Calculated properties

1. hexagonal AsHoPt (space group P6$_{3}$/mmc): DFT-r2SCAN temperature coefficient of resistivity at 300 K 0.35 % per K, resistivity ρ at T = 77 K 9.4 micro-ohm cm, ρ$_{wire}$ (8 nm, 300 K, best of three axes) 51 micro-ohm cm, current-weighted MFP at 300 K 8.7 nm, transport relaxation time τ$_{tr}$ (Drude model, 300 K) 11 fs, electronic thermal conductivity LσT at 300 K (Wiedemann–Franz) 16 W/m-K
2. orthorhombic Ca$_{4}$Ga$_{3}$Pt (space group Pmm2): PBEsol + spin-orbit coupling temperature coefficient of resistivity at 300 K 0.35 % per K, resistivity ρ at T = 77 K 9.8 micro-ohm cm, ρ$_{wire}$ (8 nm, 300 K, best of three axes) 45 micro-ohm cm, current-weighted MFP at 300 K 4.6 nm, transport relaxation time τ$_{tr}$ (Drude model, 300 K) 8.9 fs, electronic thermal conductivity LσT at 300 K (Wiedemann–Franz) 15 W/m-K
3. rhombohedral CNZr$_{2}$ (space group R-3m): DFT-r2SCAN temperature coefficient of resistivity at 300 K 0.48 % per K, resistivity ρ at T = 77 K 0.79 micro-ohm cm, ρ$_{wire}$ (8 nm, 300 K, best of three axes) 27 micro-ohm cm, current-weighted MFP at 300 K 8.8 nm, transport relaxation time τ$_{tr}$ (Drude model, 300 K) 9.1 fs, electronic thermal conductivity LσT at 300 K (Wiedemann–Franz) 58 W/m-K
4. CrB-type strontium monogermanide (space group Cmcm): DFT-r2SCAN temperature coefficient of resistivity at 300 K 0.35 % per K, resistivity ρ at T = 77 K 6.4 micro-ohm cm, ρ$_{wire}$ (8 nm, 300 K, best of three axes) 41 micro-ohm cm, current-weighted MFP at 300 K 12 nm, transport relaxation time τ$_{tr}$ (Drude model, 300 K) 20 fs, electronic thermal conductivity LσT at 300 K (Wiedemann–Franz) 20 W/m-K
5. orthorhombic CoSi$_{2}$Y (space group Cmcm): DFT-r2SCAN temperature coefficient of resistivity at 300 K 0.38 % per K, resistivity ρ at T = 77 K 3.4 micro-ohm cm, ρ$_{wire}$ (8 nm, 300 K, best of three axes) 23 micro-ohm cm, current-weighted MFP at 300 K 5.4 nm, transport relaxation time τ$_{tr}$ (Drude model, 300 K) 9.1 fs, electronic thermal conductivity LσT at 300 K (Wiedemann–Franz) 30 W/m-K
6. RhTe (space group P63/mmc): DFT-r2SCAN temperature coefficient of resistivity at 300 K 0.35 % per K, resistivity ρ at T = 77 K 4.8 micro-ohm cm, ρ$_{wire}$ (8 nm, 300 K, best of three axes) 31 micro-ohm cm, current-weighted MFP at 300 K 4.6 nm, transport relaxation time τ$_{tr}$ (Drude model, 300 K) 6.1 fs, electronic thermal conductivity LσT at 300 K (Wiedemann–Franz) 30 W/m-K
7. tetragonal BaPtSn$_{3}$ (space group I4mm): PBEsol + spin-orbit coupling temperature coefficient of resistivity at 300 K 0.35 % per K, resistivity ρ at T = 77 K 4.7 micro-ohm cm, ρ$_{wire}$ (8 nm, 300 K, best of three axes) 48 micro-ohm cm, current-weighted MFP at 300 K 11 nm, transport relaxation time τ$_{tr}$ (Drude model, 300 K) 14 fs, electronic thermal conductivity LσT at 300 K (Wiedemann–Franz) 32 W/m-K
8. hexagonal In$_{3}$NiPt$_{2}$Sc$_{3}$ (space group P-62m): DFT-r2SCAN temperature coefficient of resistivity at 300 K 0.36 % per K, resistivity ρ at T = 77 K 6.8 micro-ohm cm, ρ$_{wire}$ (8 nm, 300 K, best of three axes) 25 micro-ohm cm, current-weighted MFP at 300 K 4.5 nm, transport relaxation time τ$_{tr}$ (Drude model, 300 K) 8.2 fs, electronic thermal conductivity LσT at 300 K (Wiedemann–Franz) 19 W/m-K
9. tetragonal Ga$_{2}$NbRh$_{3}$ (space group P4/mmm): DFT-r2SCAN temperature coefficient of resistivity at 300 K 0.36 % per K, resistivity ρ at T = 77 K 1.8 micro-ohm cm, ρ$_{wire}$ (8 nm, 300 K, best of three axes) 26 micro-ohm cm, current-weighted MFP at 300 K 15 nm, transport relaxation time τ$_{tr}$ (Drude model, 300 K) 16 fs, electronic thermal conductivity LσT at 300 K (Wiedemann–Franz) 69 W/m-K
10. orthorhombic In$_{2}$NiY (space group Cmcm): DFT-r2SCAN temperature coefficient of resistivity at 300 K 0.35 % per K, resistivity ρ at T = 77 K 4.2 micro-ohm cm, ρ$_{wire}$ (8 nm, 300 K, best of three axes) 29 micro-ohm cm, current-weighted MFP at 300 K 9.4 nm, transport relaxation time τ$_{tr}$ (Drude model, 300 K) 15 fs, electronic thermal conductivity LσT at 300 K (Wiedemann–Franz) 32 W/m-K
11. tetragonal Ag$_{2}$Au$_{3}$ (space group I4/mmm): DFT-r2SCAN temperature coefficient of resistivity at 300 K 0.34 % per K, resistivity ρ at T = 77 K 0.66 micro-ohm cm, ρ$_{wire}$ (8 nm, 300 K, best of three axes) 11 micro-ohm cm, current-weighted MFP at 300 K 32 nm, transport relaxation time τ$_{tr}$ (Drude model, 300 K) 22 fs, electronic thermal conductivity LσT at 300 K (Wiedemann–Franz) 240 W/m-K
12. HfPdAs (space group P-62m): DFT-r2SCAN temperature coefficient of resistivity at 300 K 0.35 % per K, resistivity ρ at T = 77 K 28 micro-ohm cm, ρ$_{wire}$ (8 nm, 300 K, best of three axes) 120 micro-ohm cm, current-weighted MFP at 300 K 1.9 nm, transport relaxation time τ$_{tr}$ (Drude model, 300 K) 4.9 fs, electronic thermal conductivity LσT at 300 K (Wiedemann–Franz) 5.4 W/m-K
13. hexagonal Al$_{3}$Ir (space group P6$_{3}$/mmc): DFT-r2SCAN temperature coefficient of resistivity at 300 K 0.37 % per K, resistivity ρ at T = 77 K 4.1 micro-ohm cm, ρ$_{wire}$ (8 nm, 300 K, best of three axes) 74 micro-ohm cm, current-weighted MFP at 300 K 20 nm, transport relaxation time τ$_{tr}$ (Drude model, 300 K) 16 fs, electronic thermal conductivity LσT at 300 K (Wiedemann–Franz) 28 W/m-K
14. orthorhombic In$_{2}$PtSr (space group Cmcm): PBEsol + spin-orbit coupling temperature coefficient of resistivity at 300 K 0.34 % per K, resistivity ρ at T = 77 K 4.6 micro-ohm cm, ρ$_{wire}$ (8 nm, 300 K, best of three axes) 38 micro-ohm cm, current-weighted MFP at 300 K 9.1 nm, transport relaxation time τ$_{tr}$ (Drude model, 300 K) 14 fs, electronic thermal conductivity LσT at 300 K (Wiedemann–Franz) 33 W/m-K
15. orthorhombic CuGaNiPt (space group Pmmm): DFT-r2SCAN temperature coefficient of resistivity at 300 K 0.35 % per K, resistivity ρ at T = 77 K 2.1 micro-ohm cm, ρ$_{wire}$ (8 nm, 300 K, best of three axes) 24 micro-ohm cm, current-weighted MFP at 300 K 15 nm, transport relaxation time τ$_{tr}$ (Drude model, 300 K) 25 fs, electronic thermal conductivity LσT at 300 K (Wiedemann–Franz) 63 W/m-K
16. Y3Cu4Si4 (space group Immm): DFT-r2SCAN temperature coefficient of resistivity at 300 K 0.38 % per K, resistivity ρ at T = 77 K 2.7 micro-ohm cm, ρ$_{wire}$ (8 nm, 300 K, best of three axes) 32 micro-ohm cm, current-weighted MFP at 300 K 16 nm, transport relaxation time τ$_{tr}$ (Drude model, 300 K) 25 fs, electronic thermal conductivity LσT at 300 K (Wiedemann–Franz) 37 W/m-K
17. C15 Laves phase BaPd2 (space group Fd-3m): DFT-r2SCAN temperature coefficient of resistivity at 300 K 0.34 % per K, resistivity ρ at T = 77 K 8.2 micro-ohm cm, ρ$_{wire}$ (8 nm, 300 K, best of three axes) 100 micro-ohm cm, current-weighted MFP at 300 K 23 nm, transport relaxation time τ$_{tr}$ (Drude model, 300 K) 33 fs, electronic thermal conductivity LσT at 300 K (Wiedemann–Franz) 20 W/m-K
18. alpha-hafnium: DFT-r2SCAN temperature coefficient of resistivity at 300 K 0.35 % per K, resistivity ρ at T = 77 K 5.7 micro-ohm cm, ρ$_{wire}$ (8 nm, 300 K, best of three axes) 44 micro-ohm cm, current-weighted MFP at 300 K 5.3 nm, transport relaxation time τ$_{tr}$ (Drude model, 300 K) 9.4 fs, electronic thermal conductivity LσT at 300 K (Wiedemann–Franz) 26 W/m-K
19. tetragonal PdRuY$_{2}$ (space group P4/mmm): DFT-r2SCAN temperature coefficient of resistivity at 300 K 0.36 % per K, resistivity ρ at T = 77 K 1.9 micro-ohm cm, ρ$_{wire}$ (8 nm, 300 K, best of three axes) 11 micro-ohm cm, current-weighted MFP at 300 K 22 nm, transport relaxation time τ$_{tr}$ (Drude model, 300 K) 33 fs, electronic thermal conductivity LσT at 300 K (Wiedemann–Franz) 67 W/m-K
20. tetragonal Cu$_{2}$KSe$_{2}$ (space group I4/mmm): DFT-r2SCAN temperature coefficient of resistivity at 300 K 0.35 % per K, resistivity ρ at T = 77 K 9.1 micro-ohm cm, ρ$_{wire}$ (8 nm, 300 K, best of three axes) 49 micro-ohm cm, current-weighted MFP at 300 K 5.4 nm, transport relaxation time τ$_{tr}$ (Drude model, 300 K) 15 fs, electronic thermal conductivity LσT at 300 K (Wiedemann–Franz) 16 W/m-K
21. tetragonal CuGeTa$_{4}$ (space group I422): DFT-r2SCAN temperature coefficient of resistivity at 300 K 0.35 % per K, resistivity ρ at T = 77 K 7.6 micro-ohm cm, ρ$_{wire}$ (8 nm, 300 K, best of three axes) 33 micro-ohm cm, current-weighted MFP at 300 K 4.4 nm, transport relaxation time τ$_{tr}$ (Drude model, 300 K) 9.3 fs, electronic thermal conductivity LσT at 300 K (Wiedemann–Franz) 17 W/m-K
22. B2 LaTl: DFT-r2SCAN temperature coefficient of resistivity at 300 K 0.34 % per K, resistivity ρ at T = 77 K 13 micro-ohm cm, ρ$_{wire}$ (8 nm, 300 K, best of three axes) 89 micro-ohm cm, current-weighted MFP at 300 K 6.2 nm, transport relaxation time τ$_{tr}$ (Drude model, 300 K) 7.0 fs, electronic thermal conductivity LσT at 300 K (Wiedemann–Franz) 13 W/m-K
23. tetragonal BaNb$_{4}$O$_{6}$ (space group P4/mmm): DFT-r2SCAN temperature coefficient of resistivity at 300 K 0.43 % per K, resistivity ρ at T = 77 K 2.1 micro-ohm cm, ρ$_{wire}$ (8 nm, 300 K, best of three axes) 47 micro-ohm cm, current-weighted MFP at 300 K 10 nm, transport relaxation time τ$_{tr}$ (Drude model, 300 K) 18 fs, electronic thermal conductivity LσT at 300 K (Wiedemann–Franz) 29 W/m-K
24. trigonal AsPSb$_{2}$Zr$_{4}$ (space group P-3m1): PBEsol + spin-orbit coupling temperature coefficient of resistivity at 300 K 0.37 % per K, resistivity ρ at T = 77 K 5.1 micro-ohm cm, ρ$_{wire}$ (8 nm, 300 K, best of three axes) 72 micro-ohm cm, current-weighted MFP at 300 K 13 nm, transport relaxation time τ$_{tr}$ (Drude model, 300 K) 27 fs, electronic thermal conductivity LσT at 300 K (Wiedemann–Franz) 20 W/m-K